formula & symmetry & case & method & calculated largest eigenvalue gap in the neighborhood of the Fermi level [eV] & calculated gap between the highest occupied and lowest unoccupied levels [eV] \\
\hline
monoclinic Sr4GeTeI2 & #10 & As dopant on a Ge site, substituted fraction x = 1/4 & DFT-HSE06 & 0.689 & 0.000 \\